Calculated properties

r2SCAN gives a Zr substitutional on Y in tetragonal B4Y in P4/mbm (sublattice concentration 1/8) a DOS near EF (about ±0.4 eV) of 0.113 states/eV per atom. HSE06 predicts that a neutral Al vacancy (4-fold site) in Ba2Au2Al6Si3 in I4mm (26-atom cell) has a DOS near EF (about ±0.4 eV) of 0.217 states/eV per atom. HSE06 predicts that a Pd substitutional on Ir in B2 AlIr in Pm-3m (sublattice concentration 1/16) has a DOS near EF (about ±0.4 eV) of 0.224 states/eV per atom. PBEsol gives SrIrSiGe2 in Fmm2 a DOS near EF (about ±0.4 eV) of 0.364 states/eV per atom and an energy of mixing ΔE_mix (reference states: SrIrGe3 and SrIrSi3, both in space group I4mm) of 17.44 meV atom⁻¹. PBEsol predicts that orthorhombic Ag5AlAu2 in Pbam has a DOS near EF (about ±0.4 eV) of 0.279 states/eV per atom. r2SCAN predicts that a Hg substitutional on Zn in orthorhombic PtSr2Zn in Amm2 (sublattice concentration 1/6) has a DOS near EF (about ±0.4 eV) of 0.529 states/eV per atom. r²SCAN+rVV10+SOC gives hexagonal Ag3Pt13 in P-6m2 a DOS near EF (about ±0.4 eV) of 1.001 states/eV per atom. r2SCAN gives MgNiSn2 in Cmmm a DOS near EF (about ±0.4 eV) of 0.345 states/eV per atom. r2SCAN gives orthorhombic AgInS4Sb in Imma a DOS near EF (about ±0.4 eV) of 0.311 states/eV per atom. r²SCAN+SOC gives Rh3Al4 in R-3m a DOS near EF (about ±0.4 eV) of 0.404 states/eV per atom. r2SCAN predicts that orthorhombic CS3Sc4 in Cmmm has a DOS near EF (about ±0.4 eV) of 0.315 states/eV per atom, a polycrystalline shear modulus in the Voigt-Reuss-Hill approximation of 82.75 GPa, a VRH Young's modulus of 200.2 GPa, a Poisson's ratio (Voigt–Reuss–Hill average) of 0.210, a longitudinal wave speed cL in a polycrystal of 7.891 km s⁻¹ and a transverse acoustic velocity vT in polycrystalline form of 4.782 km s⁻¹. MS0 gives a S substitutional on Te (next to 1 Ge and 2 Sb) in a sheet of GeSbTe3 (S doping level: 4.17%) a DOS near EF (about ±0.4 eV) of 0.490 states/eV per atom. LDA gives a Fe substitutional on Cr in cubic CrCu7 in Fm-3m (sublattice concentration 1/4) a DOS near EF (about ±0.4 eV) of 0.506 states/eV per atom, a DOS spin polarization near EF of -23.28 %, a cell spin magnetic moment of 13.97 Bohr magnetons and a highest spin magnetic moment among all atomic sites of 3.193 Bohr magnetons. r2SCAN predicts that a neutral Ca interstitial in hexagonal CaFe2Ni3 in P6/mmm (36-atom supercell) has a DOS near EF (about ±0.4 eV) of 0.511 states/eV per atom, a DOS spin polarization near EF of -45.69 %, a cell spin magnetic moment of 43.84 Bohr magnetons and a highest spin magnetic moment among all atomic sites of 3.039 Bohr magnetons. r2SCAN predicts that an Al substitutional on Sn in monoclinic Bi2In2Sn in C2/m (Al doping level: 12.5%) (remark: doubtful) has a DOS near EF (about ±0.4 eV) of 0.371 states/eV per atom. PBEsol gives hexagonal Ba5Bi3 in P6_3/mcm a DOS near EF (about ±0.4 eV) of 0.533 states/eV per atom.